First-principles data

| compound | symmetry | case | theory | remark | total magnetic moment per atom [μB/atom] | expt. |
|---|---|---|---|---|---|---|
| cubic MnFeIn₄O₈ | #216 | (001) in-plane biaxial strain of +2%, no out-of-plane cell relaxation | PBEsol | not the ground state | 0.65 | - |
| orthorhombic ordered MnGa₀.₅Al₀.₅ | #47 | collinear AFM, moments changing sign from one (100) plane to the next | RPBE | - | 0.00 | - |
| rhombohedral BiFeO3 | R3c | -4.5% biaxial strain in the (0001) plane | SCAN | not the ground state | 0.92 | BiFeO3 (perovskite): saturation moment per atom 0.01 μB (in a saturating field, 5 K, weak ferromagnetism of canted antiferromagnet, epitaxial film, SQUID magnetometry) |
| tetragonal Fe₂CoPd | #123 | - | SCAN | - | 2.05 | - |
| tetragonal YCoPb₅ | #123 | - | r2SCAN | - | 0.18 | - |
| cubic manganese disulphide | #227 | collinear AFM, moments changing sign from one (001) plane to the next | PBE | - | 0.00 | - |
| tetragonal manganous oxide | #119 | in the unit cell of CoO | PBEsol | - | 0.00 | - |
| β-H₂NiO₂ | - | +1.5% biaxial strain parallel to (0001) | r²SCAN+rVV10 | - | 0.40 | - |